DFT results

V_Zn-mediated Cu_Zn diffusion in zincite (ZnO) (path: the lowest for long-range travel within one plane, charge -2) was studied in DFT-PBEsol (remark: a rival form or path lies close; not checked against measurements), where its pressure derivative of the migration barrier, dE_m/dP equals -6.0 Å^3.
V_C-mediated N_C diffusion in C [Fd-3m, No. 227] (path: the lowest for long-range travel, charge 0) was studied in DFT-r2SCAN (remark: this method missed its lab check), where its pressure derivative of the migration barrier, dE_m/dP equals -1.9 Å^3, its strain derivative of the migration barrier for biaxial strain in the (001) plane (tensile positive), minimum over orientations equals 73 meV/%, its biaxial strain sensitivity of the activation energy for migration, (001) plane, tension positive, signed maximum over orientations equals 108 meV/%, its lowest (signed) strain coefficient of the migration energy among orientations, under uniaxial tension along [110] equals -121 meV/% and its maximum strain derivative of the migration barrier over orientations, uniaxial stress along [110] (tensile strain positive) equals 222 meV/%.
V_N-mediated O_N diffusion in rock-salt ZrN (path: the lowest for long-range travel) was studied in DFT-PBEsol (remark: a rival form or path lies close; not checked against measurements), where its pressure derivative of the migration barrier, dE_m/dP equals 7.1 Å^3, its strain derivative of the migration barrier for biaxial strain in the (001) plane (tensile positive), minimum over orientations equals -293 meV/%, its biaxial strain sensitivity of the activation energy for migration, (001) plane, tension positive, signed maximum over orientations equals -140 meV/%, its lowest (signed) strain coefficient of the migration energy among orientations, under uniaxial tension along [100] equals -124 meV/% and its maximum strain derivative of the migration barrier over orientations, uniaxial stress along [100] (tensile strain positive) equals 4 meV/%.
V_O-mediated F_O diffusion in B1 MgO (path: the lowest for long-range travel, charge +1) was studied in DFT-HSE06 (remark: a rival form or path lies close; not checked against measurements), where its pressure derivative of the migration barrier, dE_m/dP equals 10.4 Å^3, its strain derivative of the migration barrier for biaxial strain in the (001) plane (tensile positive), minimum over orientations equals -157 meV/%, its biaxial strain sensitivity of the activation energy for migration, (001) plane, tension positive, signed maximum over orientations equals -143 meV/%, its lowest (signed) strain coefficient of the migration energy among orientations, under uniaxial tension along [110] equals -118 meV/% and its maximum strain derivative of the migration barrier over orientations, uniaxial stress along [110] (tensile strain positive) equals -31 meV/%.
Cr hopping between interstitial positions in diamond cubic Si [Fd-3m, No. 227] (path: the lowest for long-range travel, charge +1) was studied in DFT-r2SCAN (remark: this method missed its lab check), where its pressure derivative of the migration barrier, dE_m/dP equals 6.2 Å^3, its rate of change of the diffusion barrier with equibiaxial tensile strain in the (001) plane equals -48 meV/%, its lowest (signed) strain coefficient of the migration energy among orientations, under uniaxial tension along [110] equals -37 meV/% and its maximum strain derivative of the migration barrier over orientations, uniaxial stress along [110] (tensile strain positive) equals -7 meV/%.
Ga hopping between interstitial positions in theta-Al2O3 [C2/m, No. 12] (path: the lowest for long-range travel along one line, charge +1) was studied in DFT-PBEsol (remark: a rival form or path lies close; not checked against measurements), where its pressure derivative of the migration barrier, dE_m/dP equals -1.3 Å^3, its rate of change of the diffusion barrier with equibiaxial tensile strain in the (001) plane equals -66 meV/% and its strain coefficient of the migration energy under uniaxial tension along [100] equals 19 meV/%.
Within DFT-PBEsol, Sn hopping between interstitial positions in β-Ga2O3 [C2/m, No. 12] (path: the lowest for long-range travel along one line, charge +2) (remark: a rival form or path lies close; not checked against measurements) is found to have a pressure derivative of the migration barrier, dE_m/dP of 1.3 Å^3, a rate of change of the diffusion barrier with equibiaxial tensile strain in the (001) plane of 54 meV/% and a strain coefficient of the migration energy under uniaxial tension along [100] of -64 meV/%.
Within DFT-r2SCAN, V_Ti-mediated W_Ti diffusion in osbornite (TiN) (path: the lowest for long-range travel) (remark: a rival form or path lies close; not checked against measurements) is found to have a pressure derivative of the migration barrier, dE_m/dP of 7.6 Å^3, a strain derivative of the migration barrier for biaxial strain in the (001) plane (tensile positive), minimum over orientations of -386 meV/%, a biaxial strain sensitivity of the activation energy for migration, (001) plane, tension positive, signed maximum over orientations of -138 meV/%, a lowest (signed) strain coefficient of the migration energy among orientations, under uniaxial tension along [100] of -158 meV/% and a maximum strain derivative of the migration barrier over orientations, uniaxial stress along [100] (tensile strain positive) of 45 meV/%.
Within DFT-PBEsol, As hopping between interstitial positions in o-HfO2 [Pca2_1, No. 29] (path: the lowest for long-range travel along one line, charge -1) (remark: a rival form or path lies close; not checked against measurements) is found to have a pressure derivative of the migration barrier, dE_m/dP of -3.2 Å^3, a rate of change of the diffusion barrier with equibiaxial tensile strain in the (001) plane of 175 meV/% and a strain coefficient of the migration energy under uniaxial tension along [100] of 23 meV/%.
B migration by the interstitial mechanism in Nb [Im-3m] (path: the lowest for long-range travel) was studied in RPBE (remark: an unconfirmed saddle; the same calculation in PBEsol missed its lab check), where its pressure derivative of the migration barrier, dE_m/dP equals 0.3 Å^3, its strain derivative of the migration barrier for biaxial strain in the (110) plane (tensile positive), minimum over orientations equals -45 meV/%, its biaxial strain sensitivity of the activation energy for migration, (110) plane, tension positive, signed maximum over orientations equals 84 meV/%, its lowest (signed) strain coefficient of the migration energy among orientations, under uniaxial tension along [100] equals -48 meV/% and its maximum strain derivative of the migration barrier over orientations, uniaxial stress along [100] (tensile strain positive) equals 93 meV/%.
Nb migration by the vacancy mechanism in hcp Ru [P63/mmc] (path: the lowest for long-range travel, on Ru's site, paired with a vacancy of Ru) was studied in DFT-PBEsol (remark: a rival form or path lies close; this method missed its lab check), where its pressure derivative of the migration barrier, dE_m/dP equals 2.8 Å^3, its rate of change of the diffusion barrier with equibiaxial tensile strain in the (001) plane equals -72 meV/%, its lowest (signed) strain coefficient of the migration energy among orientations, under uniaxial tension along [100] equals -67 meV/% and its maximum strain derivative of the migration barrier over orientations, uniaxial stress along [100] (tensile strain positive) equals 34 meV/%.
P hopping between interstitial positions in alpha-quartz SiO2 [P3_221, No. 154] (path: the lowest for long-range travel along one line, charge -1) was studied in DFT-PBEsol (remark: a rival form or path lies close; not checked against measurements), where its pressure derivative of the migration barrier, dE_m/dP equals -20.5 Å^3, its rate of change of the diffusion barrier with equibiaxial tensile strain in the (001) plane equals 85 meV/%, its lowest (signed) strain coefficient of the migration energy among orientations, under uniaxial tension along [100] equals 26 meV/% and its maximum strain derivative of the migration barrier over orientations, uniaxial stress along [100] (tensile strain positive) equals 51 meV/%.
V_Al-mediated Mn_Al diffusion in face-centered cubic Al (path: the lowest for long-range travel) was studied in RPBE (remark: a rival form or path lies close; the same calculation in PBEsol missed its lab check), where its pressure derivative of the migration barrier, dE_m/dP equals 7.4 Å^3, its strain derivative of the migration barrier for biaxial strain in the (111) plane (tensile positive), minimum over orientations equals -57 meV/%, its biaxial strain sensitivity of the activation energy for migration, (111) plane, tension positive, signed maximum over orientations equals -18 meV/%, its lowest (signed) strain coefficient of the migration energy among orientations, under uniaxial tension along [100] equals -58 meV/% and its maximum strain derivative of the migration barrier over orientations, uniaxial stress along [100] (tensile strain positive) equals 14 meV/%.
Within DFT-PBEsol, F migration by the interstitial mechanism in Ag [Fm-3m] (path: the lowest for long-range travel) (remark: this method missed its lab check) is found to have a pressure derivative of the migration barrier, dE_m/dP of 2.0 Å^3, a strain derivative of the migration barrier for biaxial strain in the (111) plane (tensile positive), minimum over orientations of -102 meV/%, a biaxial strain sensitivity of the activation energy for migration, (111) plane, tension positive, signed maximum over orientations of 12 meV/% and a strain coefficient of the migration energy under uniaxial tension along [100] of -2 meV/%.
Within DFT-HSE06, Ag migration by the interstitial mechanism in diamond-cubic Ge [Fd-3m] (path: the lowest for long-range travel, charge +1) (remark: the same calculation in r2SCAN missed its lab check) is found to have a pressure derivative of the migration barrier, dE_m/dP of 3.4 Å^3, a rate of change of the diffusion barrier with equibiaxial tensile strain in the (001) plane of -20 meV/%, a lowest (signed) strain coefficient of the migration energy among orientations, under uniaxial tension along [110] of -25 meV/% and a maximum strain derivative of the migration barrier over orientations, uniaxial stress along [110] (tensile strain positive) of 6 meV/%.
Within DFT-PBEsol, Au hopping between interstitial positions in ZrHfO4 [Pc, No. 7] (an ordered alloy, path: the lowest for long-range travel along one line, charge +3) (remark: depends on the cell's size; a rival form or path lies close; not checked against measurements) is found to have a pressure derivative of the migration barrier, dE_m/dP of -2.9 Å^3, a rate of change of the diffusion barrier with equibiaxial tensile strain in the (001) plane of 191 meV/% and a strain coefficient of the migration energy under uniaxial tension along [100] of 84 meV/%.
Cu migration by the interstitial mechanism in cubic Sc2O3 [Ia-3] (path: the lowest for long-range travel, charge +1) was studied in DFT-r2SCAN (remark: a rival form or path lies close; not checked against measurements), where its pressure derivative of the migration barrier, dE_m/dP equals 0.8 Å^3, its strain derivative of the migration barrier for biaxial strain in the (001) plane (tensile positive), minimum over orientations equals -31 meV/%, its biaxial strain sensitivity of the activation energy for migration, (001) plane, tension positive, signed maximum over orientations equals 13 meV/%, its lowest (signed) strain coefficient of the migration energy among orientations, under uniaxial tension along [110] equals -47 meV/% and its maximum strain derivative of the migration barrier over orientations, uniaxial stress along [110] (tensile strain positive) equals 44 meV/%.
Au vacancy diffusion in fcc Au (path: a nearest-neighbour hop) was studied in DFT-r2SCAN (remark: the same calculation in PBEsol missed its lab check), where its pressure derivative of the migration barrier, dE_m/dP equals 2.8 Å^3, its strain derivative of the migration barrier for biaxial strain in the (111) plane (tensile positive), minimum over orientations equals -22 meV/%, its biaxial strain sensitivity of the activation energy for migration, (111) plane, tension positive, signed maximum over orientations equals -7 meV/%, its lowest (signed) strain coefficient of the migration energy among orientations, under uniaxial tension along [100] equals -44 meV/% and its maximum strain derivative of the migration barrier over orientations, uniaxial stress along [100] (tensile strain positive) equals 19 meV/%.
Within DFT-PBEsol, B hopping between interstitial positions in WC-type TaN (path: the lowest for long-range travel within one plane) (remark: a rival form or path lies close; not checked against measurements) is found to have a pressure derivative of the migration barrier, dE_m/dP of -2.5 Å^3, a rate of change of the diffusion barrier with equibiaxial tensile strain in the (001) plane of 119 meV/%, a lowest (signed) strain coefficient of the migration energy among orientations, under uniaxial tension along [100] of -55 meV/% and a maximum strain derivative of the migration barrier over orientations, uniaxial stress along [100] (tensile strain positive) of 225 meV/%.
Within DFT-PBEsol, V_O-mediated Cl_O diffusion in monoclinic ZrO2 [P2_1/c, No. 14] (path: the lowest for long-range travel within one plane, charge +3) (remark: a rival form or path lies close; not checked against measurements) is found to have a pressure derivative of the migration barrier, dE_m/dP of -7.6 Å^3, a rate of change of the diffusion barrier with equibiaxial tensile strain in the (001) plane of -73 meV/% and a strain coefficient of the migration energy under uniaxial tension along [100] of 64 meV/%.
Within DFT-PBEsol, Mn migration by the vacancy mechanism in Mo [Im-3m] (path: the lowest for long-range travel, on Mo's site, paired with a vacancy of Mo) (remark: a rival form or path lies close; this method missed its lab check) is found to have a pressure derivative of the migration barrier, dE_m/dP of -1.0 Å^3, a strain derivative of the migration barrier for biaxial strain in the (110) plane (tensile positive), minimum over orientations of -30 meV/%, a biaxial strain sensitivity of the activation energy for migration, (110) plane, tension positive, signed maximum over orientations of 61 meV/%, a lowest (signed) strain coefficient of the migration energy among orientations, under uniaxial tension along [100] of 2 meV/% and a maximum strain derivative of the migration barrier over orientations, uniaxial stress along [100] (tensile strain positive) of 12 meV/%.
S migration by the vacancy mechanism in wurtzite GaN [P63mc] (path: the lowest for long-range travel within one plane, on N's site, paired with a vacancy of N, charge +2) was studied in DFT-HSE06 (remark: the pair may not be bound; a rival form or path lies close; not checked against measurements), where its pressure derivative of the migration barrier, dE_m/dP equals 2.8 Å^3, its rate of change of the diffusion barrier with equibiaxial tensile strain in the (001) plane equals -112 meV/%, its lowest (signed) strain coefficient of the migration energy among orientations, under uniaxial tension along [100] equals -108 meV/% and its maximum strain derivative of the migration barrier over orientations, uniaxial stress along [100] (tensile strain positive) equals 62 meV/%.
Mo migration by the interstitial mechanism in 4H-SiC [P63mc] (path: the lowest for long-range travel within one plane, charge +1) was studied in DFT-HSE06 (remark: a rival form or path lies close; not checked against measurements), where its pressure derivative of the migration barrier, dE_m/dP equals 4.9 Å^3.
V_Si-mediated B_Si diffusion in B31 NiSi (path: the lowest for long-range travel along one line) was studied in DFT-PBEsol (remark: a rival form or path lies close; not checked against measurements), where its pressure derivative of the migration barrier, dE_m/dP equals 3.8 Å^3, its rate of change of the diffusion barrier with equibiaxial tensile strain in the (001) plane equals 4 meV/% and its strain coefficient of the migration energy under uniaxial tension along [100] equals -48 meV/%.
Within DFT-PBEsol, Cu migration by the vacancy mechanism in Pt [Fm-3m] (path: the lowest for long-range travel, on Pt's site, paired with a vacancy of Pt) (remark: a rival form or path lies close; this method missed its lab check) is found to have a pressure derivative of the migration barrier, dE_m/dP of 2.0 Å^3, a strain derivative of the migration barrier for biaxial strain in the (111) plane (tensile positive), minimum over orientations of -57 meV/%, a biaxial strain sensitivity of the activation energy for migration, (111) plane, tension positive, signed maximum over orientations of -19 meV/%, a lowest (signed) strain coefficient of the migration energy among orientations, under uniaxial tension along [100] of -89 meV/% and a maximum strain derivative of the migration barrier over orientations, uniaxial stress along [100] (tensile strain positive) of 35 meV/%.
Within DFT-r2SCAN, H hopping between interstitial positions in rhombohedral AlLaO3 (path: the lowest for long-range travel within one plane, charge -1) (remark: rough, as the host's stress is far from linear; a rival form or path lies close; not checked against measurements) is found to have a pressure derivative of the migration barrier, dE_m/dP of 6.1 Å^3, a rate of change of the diffusion barrier with equibiaxial tensile strain in the (001) plane of -272 meV/%, a lowest (signed) strain coefficient of the migration energy among orientations, under uniaxial tension along [100] of -131 meV/% and a maximum strain derivative of the migration barrier over orientations, uniaxial stress along [100] (tensile strain positive) of 50 meV/%.
Br hopping between interstitial positions in bixbyite In2O3 (path: the lowest for long-range travel, charge +1) was studied in DFT-HSE06 (remark: a rival form or path lies close; not checked against measurements), where its pressure derivative of the migration barrier, dE_m/dP equals 0.7 Å^3, its strain derivative of the migration barrier for biaxial strain in the (001) plane (tensile positive), minimum over orientations equals -82 meV/%, its biaxial strain sensitivity of the activation energy for migration, (001) plane, tension positive, signed maximum over orientations equals 100 meV/%, its lowest (signed) strain coefficient of the migration energy among orientations, under uniaxial tension along [110] equals -57 meV/% and its maximum strain derivative of the migration barrier over orientations, uniaxial stress along [110] (tensile strain positive) equals 65 meV/%.
V_C-mediated O_C diffusion in rock-salt TiC [Fm-3m, No. 225] (path: the lowest for long-range travel) was studied in DFT-PBEsol (remark: a rival form or path lies close; not checked against measurements), where its pressure derivative of the migration barrier, dE_m/dP equals 5.0 Å^3, its strain derivative of the migration barrier for biaxial strain in the (001) plane (tensile positive), minimum over orientations equals -184 meV/%, its biaxial strain sensitivity of the activation energy for migration, (001) plane, tension positive, signed maximum over orientations equals -95 meV/%, its lowest (signed) strain coefficient of the migration energy among orientations, under uniaxial tension along [100] equals -80 meV/% and its maximum strain derivative of the migration barrier over orientations, uniaxial stress along [100] (tensile strain positive) equals -8 meV/%.
B hopping between interstitial positions in fcc Ni (path: the lowest for long-range travel) was studied in RPBE (remark: this method missed its lab check), where its pressure derivative of the migration barrier, dE_m/dP equals 2.1 Å^3, its strain derivative of the migration barrier for biaxial strain in the (111) plane (tensile positive), minimum over orientations equals -152 meV/%, its biaxial strain sensitivity of the activation energy for migration, (111) plane, tension positive, signed maximum over orientations equals 85 meV/%, its lowest (signed) strain coefficient of the migration energy among orientations, under uniaxial tension along [100] equals -35 meV/% and its maximum strain derivative of the migration barrier over orientations, uniaxial stress along [100] (tensile strain positive) equals 49 meV/%.
V_Rh-mediated Cu_Rh diffusion in fcc Rh (path: the lowest for long-range travel) was studied in DFT-PBEsol (remark: a rival form or path lies close; this method missed its lab check), where its pressure derivative of the migration barrier, dE_m/dP equals 1.9 Å^3, its strain derivative of the migration barrier for biaxial strain in the (111) plane (tensile positive), minimum over orientations equals -66 meV/%, its biaxial strain sensitivity of the activation energy for migration, (111) plane, tension positive, signed maximum over orientations equals -48 meV/%, its lowest (signed) strain coefficient of the migration energy among orientations, under uniaxial tension along [100] equals -113 meV/% and its maximum strain derivative of the migration barrier over orientations, uniaxial stress along [100] (tensile strain positive) equals 36 meV/%.
V_Ir-mediated Ti_Ir diffusion in face-centered cubic Ir (path: the lowest for long-range travel) was studied in DFT-PBEsol (remark: a rival form or path lies close; this method missed its lab check), where its pressure derivative of the migration barrier, dE_m/dP equals 3.3 Å^3, its strain derivative of the migration barrier for biaxial strain in the (111) plane (tensile positive), minimum over orientations equals -154 meV/%, its biaxial strain sensitivity of the activation energy for migration, (111) plane, tension positive, signed maximum over orientations equals -80 meV/%, its lowest (signed) strain coefficient of the migration energy among orientations, under uniaxial tension along [100] equals -193 meV/% and its maximum strain derivative of the migration barrier over orientations, uniaxial stress along [100] (tensile strain positive) equals 66 meV/%.
V_Ta-mediated Au_Ta diffusion in bcc Ta (path: the lowest for long-range travel) was studied in DFT-r2SCAN (remark: the same calculation in PBEsol missed its lab check), where its pressure derivative of the migration barrier, dE_m/dP equals 1.9 Å^3, its strain derivative of the migration barrier for biaxial strain in the (110) plane (tensile positive), minimum over orientations equals -46 meV/%, its biaxial strain sensitivity of the activation energy for migration, (110) plane, tension positive, signed maximum over orientations equals 0 meV/% and its strain coefficient of the migration energy under uniaxial tension along [100] equals -6 meV/%.